Calculated properties

α-cristobalite SiO$_{2}$(101) slab with single (Q3) silanols at a coverage of 4.9 nm⁻², F atom (bonded to Zr; one of 4 alike) of intact adsorbed ZrF4, surface coverage 0.61 nm⁻² / r2SCAN+rVV10 / r(F-Zr): 1.91 angstrom / vertical position with respect to the top non-H surface atom prior to adsorption: 2.7 angstrom